Calculated properties

Task: estimate the r2SCAN+rVV10 result for Nb9Se [Cmcm].
Answer: ΔHf -0.15 eV per atom

Task: estimate the GGA-PBE result for Be4CoSi [F-43m].
Answer: ΔHf -0.20 eV per atom